DFT results

Calculations on the S$_\text{O}$–V$_\text{O}$ complex in β-Ga$_{2}$O$_{3}$ (3-fold Ga-coordinated O site (mean distance 1.91 Å) and 4-fold Ga-coordinated O site (mean distance 2.01 Å), total magnetic moment 0 μB for q = +2 and 1 μB for q = +1, metastable configuration for q = +1) with HISS (remark: one charge is never the lowest (negative U); from an extrapolated curve; such values missed their lab check) yield a relaxation energy in charge state +1, from the equilibrium geometry of charge state +2 of 0.97 eV and a mean number of phonons emitted (Huang–Rhys factor) on relaxing in charge state +1 from the charge +2 geometry of 30.
With HSE, we obtain for B on Si's site next to Pt on Si's site in diamond cubic Si (space group Fd-3m) (net spin 1 μB at charge 0 and 0 μB at charge -1) (remark: such values missed their lab check) a relaxation energy in charge state 0, from the equilibrium geometry of charge state -1 of 0.09 eV, a mean number of phonons emitted (Huang–Rhys factor) on relaxing in charge state 0 from the charge -1 geometry of 3.9, an energy of the effective phonon mode at charge 0, 1D configuration coordinate for the 0/-1 transition of 23 meV, a relaxation energy in charge state -1, from the equilibrium geometry of charge state 0 of 0.10 eV, a mean number of phonons emitted (Huang–Rhys factor) on relaxing in charge state -1 from the charge 0 geometry of 4.0 and an energy of the effective phonon mode at charge -1, 1D configuration coordinate for the 0/-1 transition of 24 meV.
Calculations on a V$_\text{B}$ center in c-BN (total magnetic moment 1 μB for q = -2 and 0 μB for q = -3) with DD-r2SCAN (remark: such values missed their lab check) yield a relaxation energy in charge state -2, from the equilibrium geometry of charge state -3 of 0.59 eV, a mean number of phonons emitted (Huang–Rhys factor) on relaxing in charge state -2 from the charge -3 geometry of 4.8, an energy of the effective phonon mode at charge -2, 1D configuration coordinate for the -2/-3 transition of 112 meV, a relaxation energy in charge state -3, from the equilibrium geometry of charge state -2 of 0.66 eV, a mean number of phonons emitted (Huang–Rhys factor) on relaxing in charge state -3 from the charge -2 geometry of 5.1 and an energy of the effective phonon mode at charge -3, 1D configuration coordinate for the -2/-3 transition of 123 meV.
Calculations on a Ni$_\text{Zr}$ center in monoclinic ZrO$_{2}$ (space group P2$_{1}$/c) (total magnetic moment 1 μB for q = -1 and 2 μB for q = -2) with HISS (remark: such values missed their lab check) yield a relaxation energy in charge state -1, from the equilibrium geometry of charge state -2 of 1.14 eV, a mean number of phonons emitted (Huang–Rhys factor) on relaxing in charge state -1 from the charge -2 geometry of 22, an energy of the effective phonon mode at charge -1, 1D configuration coordinate for the -1/-2 transition of 46 meV, a relaxation energy in charge state -2, from the equilibrium geometry of charge state -1 of 1.43 eV, a mean number of phonons emitted (Huang–Rhys factor) on relaxing in charge state -2 from the charge -1 geometry of 31 and an energy of the effective phonon mode at charge -2, 1D configuration coordinate for the -1/-2 transition of 41 meV.
Calculations on a Ga$_\text{Sn}$ center in cassiterite (SnO$_{2}$) (spin magnetic moments of 2 and 1 μB in charge states +1 and 0, respectively, metastable in charge state 0) with HSE (remark: from an extrapolated curve; such values missed their lab check) yield a relaxation energy in charge state +1, from the equilibrium geometry of charge state 0 of 1.17 eV and a mean number of phonons emitted (Huang–Rhys factor) on relaxing in charge state +1 from the charge 0 geometry of 38.
Calculations on a V$_\text{Ge}$ center in α-quartz GeO$_{2}$ (space group P3$_{1}$21) (total magnetic moment 1 μB for q = -3 and 0 μB for q = -4) with DD-r2SCAN (remark: one charge is never the lowest (negative U); an unsure charge correction; such values missed their lab check) yield a relaxation energy in charge state -3, from the equilibrium geometry of charge state -4 of 2.77 eV and a relaxation energy in charge state -4, from the equilibrium geometry of charge state -3 of 1.53 eV.
Calculations on a C$_\text{O}$ center in periclase (MgO) (total magnetic moment 1 μB for q = -1 and 0 μB for q = -2) with HISS (remark: such values missed their lab check) yield a relaxation energy in charge state -1, from the equilibrium geometry of charge state -2 of 1.21 eV, a mean number of phonons emitted (Huang–Rhys factor) on relaxing in charge state -1 from the charge -2 geometry of 17, an energy of the effective phonon mode at charge -1, 1D configuration coordinate for the -1/-2 transition of 66 meV, a relaxation energy in charge state -2, from the equilibrium geometry of charge state -1 of 1.21 eV, a mean number of phonons emitted (Huang–Rhys factor) on relaxing in charge state -2 from the charge -1 geometry of 17 and an energy of the effective phonon mode at charge -2, 1D configuration coordinate for the -1/-2 transition of 67 meV.
With DD-r2SCAN, we obtain for a Ta$_\text{i}$ center in α-Al$_{2}$O$_{3}$ (space group R-3c) (spin magnetic moments of 1 and 2 μB in charge states 0 and -1, respectively, metastable in charge state 0) (remark: one charge is never the lowest (negative U); the spin is unsure; from an extrapolated curve; such values missed their lab check) a relaxation energy in charge state -1, from the equilibrium geometry of charge state 0 of 2.72 eV.
With r²SCAN, we obtain for the Ge$_\text{Si}$–Na$_\text{i}$ complex in alpha-quartz SiO$_{2}$ (space group P3$_{2}$21) (spin magnetic moments of 0 and 1 μB in charge states +1 and 0, respectively, metastable in charge state +1) (remark: one charge is never the lowest (negative U); from an extrapolated curve; such values missed their lab check) a relaxation energy in charge state 0, from the equilibrium geometry of charge state +1 of 2.91 eV.
Calculations on a N$_\text{O}$ center in ordered Hf$_{0.5}$Zr$_{0.5}$O$_{2}$ (space group Pc) (at an O site coordinated by 2 Hf and 1 Zr (mean distance 2.11 Å), magnetic moment 1 μB in charge state +2 and 0 μB in charge state +1, metastable configuration in charge state +2) with DD-r2SCAN (remark: such values missed their lab check) yield a relaxation energy in charge state +2, from the equilibrium geometry of charge state +1 of 1.40 eV, a mean number of phonons emitted (Huang–Rhys factor) on relaxing in charge state +2 from the charge +1 geometry of 37, an energy of the effective phonon mode at charge +2, 1D configuration coordinate for the +2/+1 transition of 34 meV, a relaxation energy in charge state +1, from the equilibrium geometry of charge state +2 of 1.44 eV, a mean number of phonons emitted (Huang–Rhys factor) on relaxing in charge state +1 from the charge +2 geometry of 36 and an energy of the effective phonon mode at charge +1, 1D configuration coordinate for the +2/+1 transition of 35 meV.
With r²SCAN, we obtain for a Cr$_\text{Zn}$ center in zincblende ZnSe (space group F-43m) (total magnetic moment 4 μB for q = 0 and 5 μB for q = -1) (remark: such values missed their lab check) a relaxation energy in charge state 0, from the equilibrium geometry of charge state -1 of 0.19 eV, a mean number of phonons emitted (Huang–Rhys factor) on relaxing in charge state 0 from the charge -1 geometry of 13, an energy of the effective phonon mode at charge 0, 1D configuration coordinate for the 0/-1 transition of 12 meV, a relaxation energy in charge state -1, from the equilibrium geometry of charge state 0 of 0.21 eV, a mean number of phonons emitted (Huang–Rhys factor) on relaxing in charge state -1 from the charge 0 geometry of 14 and an energy of the effective phonon mode at charge -1, 1D configuration coordinate for the 0/-1 transition of 12 meV.
Calculations on a Ti$_\text{Ga}$ center in cubic GaSb (total magnetic moment 1 μB for q = 0 and 2 μB for q = -1) with HISS (remark: such values missed their lab check) yield a relaxation energy in charge state 0, from the equilibrium geometry of charge state -1 of 0.07 eV, a mean number of phonons emitted (Huang–Rhys factor) on relaxing in charge state 0 from the charge -1 geometry of 4.6, an energy of the effective phonon mode at charge 0, 1D configuration coordinate for the 0/-1 transition of 14 meV, a relaxation energy in charge state -1, from the equilibrium geometry of charge state 0 of 0.07 eV, a mean number of phonons emitted (Huang–Rhys factor) on relaxing in charge state -1 from the charge 0 geometry of 4.6 and an energy of the effective phonon mode at charge -1, 1D configuration coordinate for the 0/-1 transition of 14 meV.
With HISS, we obtain for the N$_\text{O}$–V$_\text{O}$ complex in monoclinic HfO$_{2}$ (O sites: CN = 4 to Hf, d$_{avg}$ = 2.20 Å, and CN = 3 to Hf, d$_{avg}$ = 2.08 Å, M = 0 μB (q = +1), 1 μB (q = 0)) (remark: such values missed their lab check) a relaxation energy in charge state +1, from the equilibrium geometry of charge state 0 of 1.28 eV, a mean number of phonons emitted (Huang–Rhys factor) on relaxing in charge state +1 from the charge 0 geometry of 41, an energy of the effective phonon mode at charge +1, 1D configuration coordinate for the +1/0 transition of 26 meV, a relaxation energy in charge state 0, from the equilibrium geometry of charge state +1 of 1.24 eV, a mean number of phonons emitted (Huang–Rhys factor) on relaxing in charge state 0 from the charge +1 geometry of 39 and an energy of the effective phonon mode at charge 0, 1D configuration coordinate for the +1/0 transition of 26 meV.
With HISS, we obtain for the N$_\text{O}$–Si$_\text{Ga}$ complex in ZnGaInO$_{4}$ (space group P2/m) (ordered cation arrangement, O site bonded to 2 Ga and 2 Zn at 2.03 Å on average, net magnetization 1 μB (q = +3), 0 μB (q = +2)) (remark: the pair isn't bound at some charges; such values missed their lab check) a relaxation energy in charge state +3, from the equilibrium geometry of charge state +2 of 1.79 eV, a mean number of phonons emitted (Huang–Rhys factor) on relaxing in charge state +3 from the charge +2 geometry of 57, an energy of the effective phonon mode at charge +3, 1D configuration coordinate for the +3/+2 transition of 29 meV, a relaxation energy in charge state +2, from the equilibrium geometry of charge state +3 of 1.89 eV, a mean number of phonons emitted (Huang–Rhys factor) on relaxing in charge state +2 from the charge +3 geometry of 51 and an energy of the effective phonon mode at charge +2, 1D configuration coordinate for the +3/+2 transition of 34 meV.
Calculations on interstitial Al in wurtzite AlN (space group P63mc) (net spin 0 μB at charge +3 and 1 μB at charge +2, in a metastable form at charge +2) with HISS (remark: one charge is never the lowest (negative U); such values missed their lab check) yield a relaxation energy in charge state +3, from the equilibrium geometry of charge state +2 of 1.86 eV and a relaxation energy in charge state +2, from the equilibrium geometry of charge state +3 of 1.60 eV.
With HSE, we obtain for N on O's site next to interstitial H in wurtzite ZnO (space group P63mc) (net spin 1 μB at charge +1 and 0 μB at charge 0, in a metastable form at charge +1) (remark: from an extrapolated curve; such values missed their lab check) a relaxation energy in charge state +1, from the equilibrium geometry of charge state 0 of 0.59 eV and a mean number of phonons emitted (Huang–Rhys factor) on relaxing in charge state +1 from the charge 0 geometry of 23.
Calculations on a Ru$_\text{B}$ center in cubic BAs (space group F-43m) with HSE (remark: unreliable, as a larger cell changes the relaxation energy greatly) yield a relaxation energy for hole capture in charge state 0 of 0.28 eV.
With DD-r2SCAN, we obtain for the P$_\text{C}$–H$_\text{i}$ complex in 4H-SiC (at the h site of C, total magnetic moment 0 μ_B for q = +2 and 1 μ_B for q = +1, metastable configuration for q = +2) (remark: one charge is never the lowest (negative U); the pair isn't bound at some charges; such values missed their lab check) a relaxation energy in charge state +2, from the equilibrium geometry of charge state +1 of 1.77 eV.
Calculations on a Rh$_\text{In}$ center in cubic InP (space group F-43m) (total magnetic moment 1 μB for q = +1 and 2 μB for q = 0) with HSE (remark: the spin is unsure; such values missed their lab check) yield a relaxation energy in charge state +1, from the equilibrium geometry of charge state 0 of 0.18 eV, a mean number of phonons emitted (Huang–Rhys factor) on relaxing in charge state +1 from the charge 0 geometry of 12, an energy of the effective phonon mode at charge +1, 1D configuration coordinate for the +1/0 transition of 14 meV, a relaxation energy in charge state 0, from the equilibrium geometry of charge state +1 of 0.19 eV, a mean number of phonons emitted (Huang–Rhys factor) on relaxing in charge state 0 from the charge +1 geometry of 12 and an energy of the effective phonon mode at charge 0, 1D configuration coordinate for the +1/0 transition of 15 meV.
With DD-r2SCAN, we obtain for the Si$_\text{Ge}$–H$_\text{i}$ complex in diamond-cubic Ge (space group Fd-3m) (total magnetic moment 0 μB for q = +1 and 1 μB for q = 0) (remark: one charge is never the lowest (negative U); such values missed their lab check) a relaxation energy in charge state +1, from the equilibrium geometry of charge state 0 of 0.05 eV, a mean number of phonons emitted (Huang–Rhys factor) on relaxing in charge state +1 from the charge 0 geometry of 2.5, an energy of the effective phonon mode at charge +1, 1D configuration coordinate for the +1/0 transition of 18 meV, an energy of the effective phonon mode at charge 0, 1D configuration coordinate for the +1/0 transition of 16 meV and a full width at half maximum of the emission band at 0 K for hole capture at charge 0 of 0.07 eV.
With DD-RSH-CAM, we obtain for a Rh$_\text{Al}$ center in ordered In$_{0.75}$Al$_{0.25}$As (space group P-43m) (atomically ordered alloy) (remark: a charge may not be stable; unreliable, as a larger cell changes the relaxation energy greatly) a relaxation energy for hole capture in charge state -1 of 0.18 eV and a mean phonon energy of the q → q + 1 hole-capture transition with q = -1 of 18 meV.
With HSE, we obtain for substitutional vanadium on the Al site in rhombohedral perovskite AlLaO$_{3}$ (total magnetic moment 2 μB for q = 0 and 3 μB for q = -1) (remark: such values missed their lab check) a relaxation energy in charge state 0, from the equilibrium geometry of charge state -1 of 1.01 eV, a mean number of phonons emitted (Huang–Rhys factor) on relaxing in charge state 0 from the charge -1 geometry of 20, an energy of the effective phonon mode at charge 0, 1D configuration coordinate for the 0/-1 transition of 44 meV, a relaxation energy in charge state -1, from the equilibrium geometry of charge state 0 of 0.97 eV, a mean number of phonons emitted (Huang–Rhys factor) on relaxing in charge state -1 from the charge 0 geometry of 19 and an energy of the effective phonon mode at charge -1, 1D configuration coordinate for the 0/-1 transition of 42 meV.
Calculations on the H$_\text{i}$–H$_\text{i}$ complex in beta-Si$_{3}$N$_{4}$ (spin magnetic moments of 1 and 0 μB in charge states -1 and -2, respectively, metastable in charge state -1) with DD-r2SCAN (remark: one charge is never the lowest (negative U); the pair isn't bound at some charges; such values missed their lab check) yield a relaxation energy in charge state -1, from the equilibrium geometry of charge state -2 of 1.08 eV, a mean number of phonons emitted (Huang–Rhys factor) on relaxing in charge state -1 from the charge -2 geometry of 15, an energy of the effective phonon mode at charge -1, 1D configuration coordinate for the -1/-2 transition of 68 meV, a relaxation energy in charge state -2, from the equilibrium geometry of charge state -1 of 1.82 eV, a mean number of phonons emitted (Huang–Rhys factor) on relaxing in charge state -2 from the charge -1 geometry of 21 and an energy of the effective phonon mode at charge -2, 1D configuration coordinate for the -1/-2 transition of 84 meV.
Calculations on a Ni$_\text{Hf}$ center in hafnon (HfSiO$_{4}$) (total magnetic moment 3 μB for q = -1 and 2 μB for q = -2) with r²SCAN (remark: such values missed their lab check) yield a relaxation energy in charge state -1, from the equilibrium geometry of charge state -2 of 0.80 eV, a mean number of phonons emitted (Huang–Rhys factor) on relaxing in charge state -1 from the charge -2 geometry of 20, an energy of the effective phonon mode at charge -1, 1D configuration coordinate for the -1/-2 transition of 30 meV, a relaxation energy in charge state -2, from the equilibrium geometry of charge state -1 of 0.97 eV, a mean number of phonons emitted (Huang–Rhys factor) on relaxing in charge state -2 from the charge -1 geometry of 25 and an energy of the effective phonon mode at charge -2, 1D configuration coordinate for the -1/-2 transition of 31 meV.